Computed values

LaAu$_{6}$ (space group C2/c), (001)-oriented surface, 8.9 Å thick film / GGA-PBEsol / surface energy σ: 1.04 J/m2